formula; space group; theory; remark; result
WC-type vanadium nitride; -; revPBE; -; average band velocity magnitude at EF 2.503 10⁵ m/s
L12 PtNi3; -; PW91; doubtful; average band velocity magnitude at EF 2.307 10⁵ m/s
molybdenum monocarbide; P6_3/mmc, #194; rVV10; doubtful; average band velocity magnitude at EF 3.505 10⁵ m/s
Se; Pbam; PBEsol; doubtful; average band velocity magnitude at EF 10.96 10⁵ m/s
GeAlAsSe; P4/mmm; rVV10; doubtful; average band velocity magnitude at EF 7.667 10⁵ m/s
Fe2CoNi intermetallic; P4/mmm, #123; PBE; doubtful; average band velocity magnitude at EF 2.398 10⁵ m/s
CrB-type SrSi; Cmcm; PBE; doubtful; average band velocity magnitude at EF 3.613 10⁵ m/s
L21 FeCo2Ge; -; PBEsol; -; "average band velocity magnitude at EF 2.504 10⁵ m/s; largest atomic spin magnetic moment 2.749 μ_B"
barium monosilicide; Cmcm, #63; PBE; doubtful; average band velocity magnitude at EF 3.090 10⁵ m/s
InAlNSb; P3m1, #156; AM05; doubtful; average band velocity magnitude at EF 4.029 10⁵ m/s
cobalt(II) selenide; P6_3/mmc, #194; LDA; doubtful; average band velocity magnitude at EF 3.276 10⁵ m/s
YSn3 intermetallic; Pm-3m, #221; r2SCAN; -; average band velocity magnitude at EF 7.944 10⁵ m/s
PtNiGeSi; P4mm, #99; PBEsol; -; average band velocity magnitude at EF 6.357 10⁵ m/s
Cu3Au-type Cu3Pt; -; PBE; doubtful; average band velocity magnitude at EF 5.985 10⁵ m/s
Janus PtSSe; -; PBE+D3(BJ); -; average band velocity magnitude at EF 4.107 10⁵ m/s